Calculations on Ni3Cu2Ag3Sn4 (space group P2/m, monoclinic) with MACE-MPA-0 (machine-learned potential) yield a Voigt–Reuss–Hill shear modulus of 17.29 GPa, a Young's modulus E in the Hill approximation of 47.75 GPa, a highest Γ-point phonon frequency of the simulation cell of 219.1 1/cm, a ν_VRH of 0.381, a longitudinal sound speed in the polycrystalline material of 3.245 km/s and a polycrystalline shear wave velocity of 1.422 km/s.